{"compound": "fcc Cu(100) on top of cubic Ge(100)", "method": "r2SCAN+rVV10", "remark": "this method failed a lab check: work of separation", "ideal work of separation [J m-2]": 2.13}
{"compound": "η′-Cu₆Sn₅(001) on top of cubic Si(100)", "method": "r2SCAN+rVV10", "remark": "this method failed a lab check: work of separation", "ideal work of separation [J m-2]": 1.89}